First-principles data

crystal  space group  case  theory  remark  result
gaseous Fe(NO)2  -  name: dinitrosyliron  binary-encounter-Bethe (BEB) theory on G0W0 levels//ωB97X-D3(BJ)  not checked against measurements; spin-contaminated  total electron ionization cross section at 70 eV 10.1 Å²; total electron ionization cross section at 100 eV 10.4 Å²; total electron ionization cross section at 200 eV 9.18 Å²; total electron ionization cross section at 500 eV 5.97 Å²; total electron ionization cross section at 1000 eV 3.79 Å²
the gas-phase silylation HfF4 + Si2Cl6 → Hf(SiCl3)F3 + SiCl3F  -  -  ωB97X-D3(BJ)  -  R_Hf–F (reacting bond in reactant 1) 1.90 angstrom; Mayer bond order of the first reactant's reacting hafnium–fluorine bond 0.98; net charge on the Hf atom in reactant 1 by Hirshfeld partitioning 1.07 e; bond length r(Si–Si) for the reacting bond of reactant 2 2.31 angstrom; Mayer bond order (MBO) of the second reactant's reacting Si–Si bond 0.90; Hirshfeld partial charge on Si at the reaction site of the second reactant 0.24 e
zinc blende cadmium telluride  -  P atom occupying a Te lattice site (PTe), lowest formation energy configuration for each q  DFT-r2SCAN  not checked against measurements  triply degenerate eigenvalue of the elastic dipole tensor (q = -1, E_F = E_v, > 0 for dilatation of the crystal) -6.0 eV
SiO2 on Si0.5Ge0.5(001) strained to Si  -  Si atom (bonded to 2 O at 1.65 to 1.66 Å and 2 Si at 2.30 to 2.32 Å; 2.5 Å from the defect's centre; 0.8 Å into the Si0.5Ge0.5 from the interface) at interstitial H (charge -1; 3.3 Å into the Si0.5Ge0.5 from the interface) in a stack  PBEsol ΔSCF on HSE06 geometries  atoms' shifts narrowly missed their lab check; one small model of the interface; the alloy is an ordered stand-in; the frozen core made Si's shifts 12% too large in test molecules  E_B(Si 2p) − ⟨E_B⟩(Si 2p inside defect-free Si0.5Ge0.5) 0.86 eV; initial-state term of the Si 2p XPS chemical shift, measured from the mean peak position within the Si0.5Ge0.5 layer of the defect-free model 0.16 eV; total Si 2p BE shift minus its initial-state part (ref. mean line inside defect-free Si0.5Ge0.5) 0.70 eV
wurtzite gallium nitride  P63mc, hexagonal  Be–B defect pair (Be(i)–B(Ga)), charge +2, Cs symmetry, local vibrational mode: the 6th highest of 13, mostly of atoms other than the defect's B and Be, in a phonon gap  DFT-r2SCAN  -  KE(defect B)/KE(mode) 0.02
the reaction Al(N(CH3)2)3* → Al(N(CH3)2)2* + N(CH3)2* on Al-terminated θ-CuAl2(001) precovered with 6.6 I per nm²  -  1.83 nm² cell  harmonic transition-state theory on r²SCAN+rVV10//rev-vdW-DF2  the same calculation in rev-vdW-DF2 missed its lab check on clean surfaces' barriers; the surface itself rearranges; only an estimate, as no saddle converged; may be too fast, as any rise to the separated fragments isn't counted; further bonds break past the saddle  log10(k_f/s⁻¹) at 200 °C -34.1; log10(k_f/s⁻¹) at 300 °C -25.8; log10(k_f/s⁻¹) at 400 °C -19.9; log10(s_r) at 300 °C, with s_r the reactive sticking coefficient without blocking by the layer -36.2
a-SiO2 with 4.1 F/nm²  -  etch step (*O)SiF3 + CF3(g) → *O• + SiF3(CF3)(g) (CF3• breaking the last Si-O back bond, from the Si side; once the site has reacted with 2 HF), bonded neighbors of one Si in the initial state: F (1.56 Å), F (1.57 Å), F (1.57 Å), O (1.60 Å), lateral cell area 1.45 nm²  r²SCAN+rVV10  one patch of a glass that a learned potential made; one site of one small amorphous model; the surface is metastable, as it has a lower form  ZPE correction to the activation energy from the adsorbed state -0.01 eV; ZPE correction to E_TS (referenced to separated reactants) 0.02 eV; ZPE contribution to the adsorption energy of the unreacted adsorbed state 0.02 eV
the gas-phase dissociation TiCl3(NSi2H6) → TiCl3 + NSi2H6  -  -  CCSD(T)//ωB97X-D3(BJ)  not checked against measurements; some of this molecule's thresholds have a large triples correction  bond dissociation energy at 0 K 4.07 eV
amorphous-phase GeS2  -  reaction Ge-S + HCl → Ge-Cl + H-S of one molecule with one Ge-S bond, one representative site, d(Ge–S) = 2.21 Å, ∠Ge–S–Ge = 98°, attacked Ge bound to 4 S, leaving S to 2 Ge  transition-state theory on r²SCAN+rVV10  not checked against measurements; a learned potential made the glass; may be several orders of magnitude too high; leaves out any barrier to the bond's final parting; no tunnelling or back reaction  log₁₀ k (k in s⁻¹, from the reactant complex, 25 °C) -1.8; reaction rate per bond at 25 °C in equilibrium with a gas reservoir at 1 bar (log10 of the value in s⁻¹) -13.4
(0001) surface of α-Al2O3 with 7.3 HF per nm² adsorbed on the clean surface  -  removal of one surface atom as H2O(g), surface unit cell of 1.37 nm²  RPBE//r²SCAN+rVV10  not checked against measurements; a rebuilt layer, which a real surface needn't reach; an upper bound  E_removal (easiest site found, any ligands from the surface) 1.35 eV
amorphous SiOCN containing 11 atomic percent hydrogen (modeled as Si40O40N18C10H14)  -  reaction Si-N + H2S → Si-SH + H-N of one molecule with one Si-N bond, at one 1.74 Å bond picked as typical, with the attacked Si bonded to 3 O and 1 N, and the leaving N to 1 H and 2 Si at angles of 107° and 139° to the bond, with the molecule beside it, before it reacts  r²SCAN+rVV10  the glass is a bond-switching model  interatomic distance from the attacked Si center to the leaving-group N 1.74 angstrom; distance from the molecule-derived S to the attacked Si site 4.20 angstrom; distance between the S of the molecule and the transferred H 1.34 angstrom; distance d(N–H) between the leaving and transferred atoms 4.48 angstrom
HfSe2-supported ZrSSe layer (Se-Zr-S upward) in AbC BaC registry  -  stacking order: bottom → top, anions: uppercase, in-plane lattices: strained to match  optB86b-vdW  not checked against measurements  valence band edge E_v relative to the vacuum above the top surface -5.672 eV; energy of the conduction band bottom with the top-side vacuum level set to zero -5.299 eV
one NH3 molecule on free-standing monolayer h-BN with a 13-atom hole (the three rings about one B) whose 9 rim atoms each carry one H  -  in its physisorption well  r²SCAN+rVV10  -  theoretical gap between the highest occupied and lowest unoccupied states at Γ for a sheet supercell of 92 atoms 4.94 eV
beta-Si3N4  P63/m  B on Si's site next to C on N's site, on the N site with 3 Si neighbours at a mean 1.73 Å, net spin 1 μB at charge +1 and 0 μB at charge 0  HISS  the carrier changes its orbital on the way; such barriers missed their lab check, and real ones can be far lower  nonradiative hole capture barrier in the Marcus approximation, charge state 0 before capture 0.00 eV
reaction Rh(Me-amd)(CO)2* → Rh(CO)2* + Me-amd* on Rh(111) precovered with 10.2 Si per nm²  -  1.57 nm² cell, Me-amd: N,N'-dimethylacetamidinate  harmonic transition-state theory on rev-vdW-DF2  this method missed its lab check on clean surfaces' barriers; the surface itself rearranges; may be too fast, as any rise to the separated fragments isn't counted  log10(k_f/s⁻¹) at 200 °C 11.7; log10(k_f/s⁻¹) at 300 °C 11.9; log10(k_f/s⁻¹) at 400 °C 12.0; log10 of the reactive sticking coefficient at 300 °C 0.0
HF(aq) cleavage of the Si-O linkage in SiF3-OAl(OH)3⁻, a cluster representing Al silicate  -  3 additional explicit water molecules, 1 M etchant, associative mechanism  LC-ωPBE-D3(BJ)/SMD//B3LYP-D4  this method missed its lab check; includes the metal's uptake of water; the metal may hold too few waters; forms with a further bridge, which can be much lower, were left out  Gibbs free energy of the third intermediate (adduct) relative to the separated reactants at 25 °C -11.2 kJ/mol; Gibbs free energy of the fourth intermediate (adduct) relative to the separated reactants at 25 °C -3.9 kJ/mol; Gibbs energy at 25 °C of the fifth transition state, in which the silicon–oxygen bond breaks, measured from the separate reactants 24.4 kJ/mol; Gibbs free energy of the product complex relative to the separated reactants at 25 °C 4.2 kJ/mol
polar orthorhombic HfO2 (space group 29) with cation-site Sc at 6.25% and compensating O vacancies on 1.56% of the O sublattice  -  epitaxial constraint: polar phase (001), biaxial strain -2%, orientation of lowest energy for this phase, 1 SQS, Hf30Sc2O63  r²SCAN+rVV10  -  mean atomic charge of Sc from Bader analysis 2.11 e; mean atomic charge of Hf from Bader analysis 2.73 e; mean atomic charge of O from Bader analysis -1.36 e
the reaction MoF6(g) + 7/2 SiH2I2(g) → MoSi2(s) + 3/2 SiF4(g) + 7 HI(g)  -  -  ωB97M-V with measured sublimation enthalpies and rev-vdW-DF2's formation energy of the solid  this method missed its lab check  enthalpy of reaction at 298 K -5.95 eV
amorphous GaZnO_x (Ga/Zn = 5/1)  -  O atom (bonded to 3 Ga; 2.66 Å from the defect) at an O vacancy holding two H (charge +2; as one H on metal and a hydroxyl; the missing O was bonded to 2 Ga and 1 Zn; nearest metals Ga at 1.8 Å, Ga at 2.1 Å, Zn at 2.5 Å, Ga at 2.9 Å and Ga at 3.1 Å)  HSE06 on r²SCAN geometries  such values missed their lab check; a learned potential made the glass  ¹⁷O C_Q 5.60 MHz
otherwise H-covered Si(001)-2×1  -  band of the antisymmetric deformation of CH3 bonded to Ge (2 modes per cell) at the reacting site after the step SiH3CH3(g) → SiH3* + CH3* (at the two atoms of one dimer (bare Ge and bare Ge)), 2.4 nm² cell  DFT-PBEsol  not checked against measurements; the product may have lower forms  I_IR per cell (E ⊥ surface) 0.9 km/mol
adsorbed NF3 on bare Ni(111)  -  molecular adsorption, coverage 1.20 nm⁻²  rev-vdW-DF2  at best metastable, as a reacted form is lower in r2SCAN+rVV10  min. d(N–Ni), adsorbate N to surface Ni 1.87 angstrom
hexagonal lanthanum oxide  -  N–Hf defect pair (NO–HfLa), charge 0, at a 4-fold site of O, C3v symmetry, atom: the defect's N, with 1 Hf, 3 La and 3 O as neighbours  DFT-r2SCAN  -  highest local vibrational mode (LVM) frequency with only this atom allowed to move 688 cm⁻¹; ν̃_E (intermediate-stiffness axis, all other atoms fixed) 485 cm⁻¹; Einstein wavenumber along the softest principal axis (all other atoms fixed) 485 cm⁻¹
hafnium carbide  Fm-3m, cubic  vacancy-mediated Pt diffusion, substituting for C, as a complex with a vacant C site  optB86b-vdW on r²SCAN geometries  not checked against measurements; activation energies built on it missed their lab check  activation energy for migration in three dimensions 3.98 eV; highest saddle-point energy for solute jumps, relative to the most stable solute–vacancy pair 2.14 eV
TiO2(001) (anatase, hydroxylated, terminal OH at 4.7 nm⁻²)  -  surface Ti atom (bonded to 4 O, and to O of the adsorbate; 1.5 Å below the adsorbate-free surface's top heavy atom) beside the adsorbed product of the step OH* + AcOH → OAc* + H2O, adsorbate coverage of 0.78 per nm²  PBEsol ΔSCF on r²SCAN+rVV10 geometries  the real surface's full reconstruction is left out; its calibration, in a metal, may not carry over; the product may have lower forms; less sure for a transition metal in a compound  binding energy E_b of the titanium 2p3/2 level with respect to the vacuum level of the surface without adsorbates (calibrated to one measured line) 462.89 eV